With r2SCAN ΔSCF on HSE06 geometries, we obtain for a Si atom (bonded to 1 H at 1.48 Å and 3 Si at 2.34 to 2.40 Å; 0.6 Å into the Si from the interface) in a stack of HfO₂ on (001)-oriented Si (remark: atoms' shifts narrowly missed their lab check; one small model of the interface; the frozen core made Si's shifts 12% too large in test molecules) a silicon 2p binding energy minus its average over the interior of the Si layer of 0.01 eV. Calculations on cubic Si (Fd-3m, no. 227) (under uniaxial strain perpendicular to (110), in-plane lattice parameters fixed) with DFT-r2SCAN yield a minimum eigenvalue of the acoustic tensor at 21% tensile strain of 21.6 GPa. Calculations on the fcc Al Σ99 STGB (tilt axis [1-10], boundary plane (557)) with DFT-PBEsol (remark: not checked against measurements) yield an ideal work of separation of 1.67 J m-2. With HISS, we obtain for interstitial molecular O₂ in amorphous gallium zinc oxide (Ga:Zn = 2:1) (next to a cavity, relaxed structure at charge 0: triplet O₂ bound to Zn through one O at 2.34 Å, second O not metal-bound, EF at CBM, vs. O₂(g)) (remark: a learned potential made the glass; not checked against measurements, and a related check on crystals missed; without dispersion; one site in one model) a defect formation energy, q = -1 of -0.56 eV and a defect formation energy, q = -2 of -1.49 eV.